First-principles data

crystal  symmetry  system  method  remark  result
rhombohedral Sc2Ag2C  R-3m  -  PBEsol  without LO-TO splitting  highest optical phonon frequency at Γ 514 1/cm
orthorhombic Mg5Sb  Cmmm  Sn_Mg (site 2 of 3), 1/30 substitution  PBEsol  -  substitution energy E_sub -0.3 eV